Calculated properties

Task: estimate the PBEsol result for Y6BS5(100) (C2/m) (slab thickness = 9.4 Å).
Answer: D(E) averaged from about 0.2 eV below to about 0.2 eV above E_F 0.442 states/eV per atom